First-principles data

MgBe2Se3 in Cc by derived from diffusion Monte Carlo on cohesion (with LDA's fixed nodes) and from the RPA on formation and cohesion (on r2SCAN's orbitals) -> RPA underbinding in the cohesive energy 0.21 eV/atom
KBaBr<sub>3</sub> in R-3, no. 148 by r2SCAN -> ρ 3.23 g/cm3, signed distance to the hull of all other phases (positive above) 54 meV per atom, E<sub>coh</sub> 3.64 eV/atom
Na5GaGe2 in P21/m, (001) surface by r2SCAN -> ionization energy 2.67 eV
CrB-type vanadium monoboride(131) in Cmcm, no. 63 by r2SCAN -> workfunction 3.79 eV